According to HSE06 on r2SCAN+rVV10 geometries, α-PbO2-type TiO2 co-doped with 1 Sc on Ti sites and 1 Cl on O sites in 16 formula units (relaxed to zero stress, lowest-energy configuration sampled) (remark: the same calculation in r2SCAN+rVV10 missed its lab check; the rutile cell can't hold a distortion that may lower it; these methods wrongly put other TiO2 phases below rutile; the α-PbO2-type cell's phonons weren't tested) has an energy with the rutile phase taken as zero of 18.9 meV per formula unit.

According to DD-RSH-CAM, Ga-site W (W_{Ga}) in GaAl3P4 (space group P-43m) (chemically ordered alloy) has a r_min(W–P), charge state q = +1 of 2.37 Å, a W off-site displacement, q = +1 of 0.01 Å, a r_min(W–P), charge state q = 0 of 2.39 Å, a W off-site displacement, q = 0 of 0.07 Å, a r_min(W–P), charge state q = -1 of 2.43 Å and a W off-site displacement, q = -1 of 0.01 Å.

According to r2SCAN+rVV10//rev-vdW-DF2, the surface reaction cyclo[CH(SiCl2)CHCHCHCH]* → (Cp)* + SiCl2* over the (131) surface of C54-type TiSi2, Si/Ti-terminated, axis setting a < b < c (remark: not checked against measurements) has a reaction energy for separately adsorbed reactants and products of -1.38 eV.

At the PBEsol on r2SCAN geometries level, interstitial Zn (Zn_{i}) diffusion in TaN (space group P-62m) (remark: not checked against measurements; may not be converged with the cell's size) shows a dissolution energy of Zn at the rate-limiting saddle point (reference: bulk zinc) of 10.20 eV.

At the non-spin-polarized r2SCAN+rVV10//rev-vdW-DF2 level, the dissociation of adsorbed Al(CH3)2 to adsorbed Al(CH3) and CH3 on Ni2Al3(10-11) (remark: the same calculation in rev-vdW-DF2 missed its lab check; these minima needn't be the lowest) shows a forward energy barrier measured from the nearest reactant-side minimum along the reaction path of 0.056 eV and a transition-state energy relative to the local minimum just after it on the reaction path of 0.076 eV.

According to r2SCAN on HSE06 geometries, O-site C neighboring an O monovacancy (C_{O}–V_{O}) in monoclinic Ga2O3 (charge -1, spin 1/2, on the O site with 3 Ga at a mean 1.91 Å and the O site with 4 Ga at a mean 2.01 Å, about Cs symmetry, nucleus: C with 4 Ga at 1.93 to 1.96 Å, part of the defect, 4.1 Å from the atom with the most spin) (remark: this charge is never the stable one) has a local spin population from Voronoi analysis of 0.059 electrons.

At the r2SCAN+rVV10 level, the band of the antisymmetric La-O stretch of O bonded to three La and Si (mixed with the skeletal bend at Si bonded to three C and O; skeletal bend at La bonded to six O; one mode per cell) at the reacting site after the step O-H* + SiMe3(NMe2) → O-SiMe3* + HNMe2 on hydroxylated (0001) surface of hexagonal La2O3 with 10.0 OH groups per square nanometer (in-plane cell area of 1.2 nm²) (remark: not checked against measurements; one of several forms of this termination; the product may have lower forms; less sure, as it couples to atoms that were held) shows an infrared intensity per cell for polarization perpendicular to the surface of 0.0 km/mol.

According to rev-vdW-DF2//r2SCAN+rVV10, the etch step (*As)2(*AsH)GaBr → the surface without it + GaBr(g) (GaBr leaving; once the site has reacted with 1 HBr) on uncovered GaAs (110) crystal face (simulation cell of 1.35 nm²) (remark: not checked against measurements; it's only for a move to another site) has a reaction energy to the adsorbed products, before desorption of 1.26 eV.

According to RPBE//rev-vdW-DF2, the reaction MoH2Cp2* + H* → MoHCp2* + H2* on Mo(111) (remark: this method puts whole depositions too far uphill; an adsorbate's ring lies on the surface, and has nearly left its metal) has a reaction energy for separately adsorbed reactants and products of 0.67 eV.

According to PBEsol on HSE06 geometries, Mo in an interstitial position (Mo_{i}) in 4H-SiC (4H polytype, charge +1, spin 1/2, about C3v symmetry, nucleus: C with 4 Si at 1.83 to 2.06 Å and 1 Mo at 2.19 Å, 2.19 Å from the atom with the most spin, mean of 3 alike) has an isotropic ¹³C hyperfine coupling constant of 0.32 MHz, a dipolar part of the ¹³C hyperfine interaction, (A∥ − A_iso)/2 of 5.60 MHz and a local spin population from Voronoi analysis of 0.067 electrons.

According to transition-state theory on HSE06-D3(BJ)//r2SCAN+rVV10, the etch step (*Si)3SiBr + H2O(g) → (*Si)2SiBr(OH) + *SiH (H2O breaking the Si-Si back bond) on Si(111):Br (1 Br per top Si) (simulation cell of 1.15 nm²) (remark: r2SCAN+rVV10 missed its lab check on barriers; a higher saddle may lie on the way) has a log base 10 of the per-second reaction rate constant of the adsorbed species at 25 °C of -37.7.

According to DFT (PBEsol), the band of the rock of CH3 bonded to N (mixed with the bend of NH bonded to C and Hf; the lower in wavenumber of 2 such; one mode per cell) at the reacting site after the step O-HfCl3* + MeNH2 → O-HfCl2(NHMe)* + HCl (earlier: HfCl4 binds at O-H and loses Cl as HCl) on SiO2(101) (α-cristobalite, 4.9 single silanols/nm²) (in-plane cell area of 1.6 nm²) (remark: such values missed their lab check in r2SCAN+rVV10; another conformer than in r2SCAN+rVV10; the product may have lower forms) has a harmonic frequency ω of 1003 cm^-1.

According to DD-RSH-CAM, Gd on Cd's site in Mg3CdTe4 (space group P-43m) (an ordered alloy) has a r_min(Gd–Te), charge state q = 0 of 2.98 Å, a Gd off-site displacement, q = 0 of 0.47 Å, a r_min(Gd–Te), charge state q = -1 of 2.98 Å and a Gd off-site displacement, q = -1 of 0.48 Å.

According to optB88-vdW//rev-vdW-DF2, bond scission in CC(O)O* to give CO2* and a carbon adatom on Ru(10-15) with a pre-existing oxygen adlayer of 14.8 atoms per nm² (in-plane cell area 1.35 nm²) (remark: not checked against measurements; the layer rearranges into a higher form than its reference, and a lower one may exist; the surface itself rearranges; the search may have missed a lower arrangement of the layer) has a reaction energy for separately adsorbed reactants and products of -1.59 eV.

At the HSE06 hybrid DFT level, substitutional C on the Si sublattice with added H, close to the interface of SiO2 on 4H-SiC(11-20) (site 2.3 Å into 4H-SiC from slab interface 1) (remark: one site in one model; its depth differs with its charge; this method missed its lab check) shows a thermodynamic charge-state transition energy (+1/0) measured from the valence band top of 4H-SiC of 1.40 eV.

According to r2SCAN+rVV10, a short-circuited TiN(111)/Al0.67Sc0.33N(0001)/TiN(111) capacitor with a wurtzite film and Ti-terminated electrodes (8 cation planes thick, ordered alloy with zigzag chains of the rarer cation, rock-salt TiN strained to fit the film, single domain, with Si in place of all the outermost cations at its top interface, polarized away from the top interface, planes counted from the interface that the polarization points away from) (remark: not checked against measurements; the electrode is strained by up to 5.6%; an interface reacted) has a polar cation–anion off-centring along the film normal in cation layer 7 of 0.56 Å and a polar cation–anion off-centring along the film normal in cation layer 8 of 0.59 Å.

According to LC-ωPBE-D3(BJ)/SMD//B3LYP-D4 with no outer waters, the equilibrium [Co(SO4)(H2O)5]⁺ + SO4²⁻ ⇌ [Co(SO4)2(H2O)4]⁻ + H2O in aqueous solution (ligand, in any protonation state: sulfate) (remark: the same calculation in ωB97M-V/SMD missed its lab check; the method's mean absolute error on like measurements is 10.4 log units) has a log K for binding at 25 °C of 15.4.

At the r2SCAN meta-GGA level, N in an interstitial position neighboring a Re monovacancy (N_{i}–V_{Re}) in Al6Re (space group Cmcm) (remark: not checked against measurements) shows a relative formation energy of N (most stable site = 0) under extreme Al-rich conditions, at which a native defect forms at no energy cost of 0.00 eV, a relative formation energy of N (most stable site = 0) under extreme Re-rich conditions, at which a native defect forms at no energy cost of 2.62 eV and a ΔE_f relative to the most stable N site (midpoint chemical potentials) of 1.28 eV.

According to DFT (PBEsol), a lone cobalt atom on copper (100) carrying 25% of a monolayer of nitrogen (remark: the same calculation in r2SCAN+rVV10 missed its lab check on metal adatoms; the adatom is metastable, as it's lower once it enters or rearranges the surface; the added element's arrangement is assumed) has an energy of adsorption from the free atom (negative for stable adsorption) of -3.963 eV.

At the r2SCAN meta-GGA level, Br-substituted In2O3 (Ia-3, 4.17% of the O sublattice, dopant concentration 1.9×10²¹ cm⁻³) (periodically doped with neutral impurities, r2SCAN cell parameters from before doping, excluding SOC) (remark: not checked against measurements) shows a dopant-induced energy shift of the lowest-lying state split from the valence-band edge of -0.078 eV, a lowest-sublevel spectral weight of the split valence band edge E_v of 9 %, a shift caused by doping in the second lowest of the levels split from the top of the valence band of -0.030 eV, a SW of the 2nd-lowest VBM sublevel of 62 %, a ΔE on doping of the third-lowest level into which the VB edge splits of 0.070 eV and a spectral weight of the third-lowest level into which the valence band edge splits of 9 %.

At the transition-state theory on PBEsol with r2SCAN+rVV10's prefactor level, a single Fe adatom at a close-packed step of Ir(100) (remark: the same calculation in r2SCAN+rVV10 missed its lab check on barriers) shows a hopping rate per path for step descent at 25 °C of 9.4e-11 s⁻¹, a hopping rate per path for step descent at 100 °C of 3.4e-06 s⁻¹, a hopping rate per path for step descent at 250 °C of 0.52 s⁻¹ and a hopping rate per path for step descent at 400 °C of 400 s⁻¹.

According to r2SCAN+rVV10, Ti,C-codoped wurtzite Al0.67Sc0.33N with 8.33% of the cation sites occupied by Ti and 8.33% of the anion sites by C (fully relaxed, one Al28Sc16Ti4C4N44 SQS, uniform switching through the layered hexagonal (P6_3/mmc) structure) has a mean anion displacement between the two polarization states, relative to the cations of 0.939 Å and an average effective charge carried by an anion during switching of -3.13 e.

According to PBE0-D3(BJ) on a saddle from the learned potential OrbMol-v2, the gas-phase oxidative-addition pathway from CuI + CH3CH2I to Cu(C2H5)I2 (remark: not checked against measurements; DFT didn't confirm this saddle; backside and radical paths weren't searched) has a singlet transition-state energy without ZPE relative to the free reactants of -44.4 kJ mol⁻¹.

According to r2SCAN meta-GGA, La migration by the vacancy mechanism in WC (space group P-6m2) (on W's site, paired with a vacancy of W, rich limits set by the pure elements or spontaneous vacancies, ignoring other compounds) (remark: this method missed its lab check; may not be converged with the cell's size; diffusion in real samples may be far faster) has a Q with thermal equilibrium vacancies (W-rich limit) of 9.07 eV and a Q with thermal equilibrium vacancies (C-rich limit) of 8.61 eV.